Simulation summary

crystal; space group; method; remark; energy of mixing from BaIn2O4 and BaGa2O4 in the Fd-3m structure [meV/atom]
BaInGaO4; No. 74; LDA; doubtful: it includes the strain energy of another functional's geometry; -2.902